Calculated properties

At the MACE-MPA-0 (machine-learned potential) level, Cd2Zn3STe4 (space group R3m) shows an enthalpy of formation of -0.48 eV per atom.

At the SOGGA11 level, TiHf2TaO8 (space group #21) (remark: not the ground state) shows an average DOS within approximately ±0.4 eV of the Fermi level of 0.326 states/eV per atom, an electron spin polarization in an energy window around EF of 77.02 % and a maximum spin magnetic moment on a single atom of 0.779 μ_B.

According to PBEsol, Pb2HgSTeSe (space group #8) has a mean atomic volume of 27.7 Å³/atom.

According to HSE06+D3(BJ), C12H14N4O6Hg (space group #2) has a calculated band-gap energy of 3.64 eV.